transition-state theory on optB88-vdW//r2SCAN+rVV10 gives the reaction [C6H5O3P]H* + MoCl5 → [C6H5O3P]MoCl4* + HCl at a full inhibitor layer of phenylphosphonic acid (bound by PhPO3H2 + OH* → PC6H6O3* + H2O; 3.4 per nm²), less one molecule per cell, on amorphous SiO2 with 4.1 OH per 100 Å² of surface (1.45 nm² cell, gas at 10 Pa) (remark: not checked against measurements; from a constrained structure, not a true saddle; one patch of a glass that a learned potential made; the products lie above the transition state; the slab has a lower form; with estimated vibrations) an Ea(from adsorbed state, 400 °C) in the Arrhenius rate law of 1.43 eV, a log10 of the forward rate constant from the adsorbed state (s⁻¹) at 400 °C of 2.5 and a log10 of the reaction probability per surface collision at 400 °C of -2.9.